First-principles data

formula	space group	case	method	result	observed
hexagonal K₆PbSe₄	P6₃mc	-	r²SCAN, of the electrons alone, at long wavelengths	birefringence 0.013; refractive index n 1.987	-
hexagonal potassium disulfide	P6̄2m	-	r²SCAN+rVV10	atomic volume 29.7 Å³/atom	-
tetragonal O₇Sr₃Zr₂	I4/mmm	-	DFT (r2SCAN)	bulk elastic modulus 140 GPa	-
cubic AgCu₄Tm	F4̄3m	(100)-oriented surface	DFT (r2SCAN)	surface energy per unit area 1.60 J/m²	-
hexagonal Mg₃Pd	P6₃/mmc	-	DFT (r2SCAN)	modulus of elasticity in shear 21 GPa; modulus of elasticity in tension 56 GPa	-
MgVO3	Cmcm	-	r²SCAN+U	r2SCAN+U BTE phonon MFP at 50% thermal conductivity accumulation at 300 K 65.4 nm; four-phonon scattering fraction for heat-carrying modes at 300 K from the Boltzmann transport equation with r2SCAN+U 22.3 %; r2SCAN+U isotope effect P = κ_pure/κ_nat − 1 on the lattice thermal conductivity at 300 K 0.63 %	-
orthorhombic IrLuMg₂	Cmcm	-	the bands' velocities (r²SCAN, with PBEsol's spin-orbit correction)	plasma frequency (r2SCAN, with any SOC correction) 4.02 eV	-
MnPt7	Fm-3m	u: 2.0, j: 0.5, double counting: fixed, bands: r2scan, kelvin: 600	r²SCAN+DMFT at 600 K with U = 2 eV, J = 0.5 eV and a fixed double counting	resistivity change with the assumed scattering rate scaled by 0.1 64 %	-
trigonal As₂CaMg₂	P3̄m1	-	MPB, on r²SCAN with the gap of HSE06	minimum center-to-center spacing of two waveguides at a wavelength of 1310 nm 1121 nm	-
ilmenite sodium bismuthate	R3̄	-	hybrid DFT (HSE06)	theoretical band gap 2.79 eV	band gap = 2.6 eV
orthorhombic Al₂Ba₃N₄	Pnna	-	Boltzmann equation in r²SCAN	relative coherence contribution to the lattice thermal conductivity at 300 K (BTE, r2SCAN) 16.15 %; r2SCAN Boltzmann-transport lattice thermal conductivity anisotropy (highest/lowest direction) at 300 K 3.28; minimum over directions of the r2SCAN lattice thermal conductivity (LTC) at 300 K 1.69 W/(m·K); mean relative spectral width of the phonon modes at 300 K from Boltzmann transport theory at the r²SCAN level 1.96 %; lattice thermal conductivity (κxx + κyy + κzz)/3 at 300 K (r2SCAN, BTE) 3.00 W/(m·K)	-
tetragonal Ni₄SiZn₃	P4/mmm	-	phonons alone in r²SCAN, at 300 K	electron MFP at 300 K (r²SCAN, incl. SOC correction if any) 15.8 nm; r2SCAN electron-phonon resistivity at 300 K, SOC-corrected where applicable 8.41 μΩ-cm	-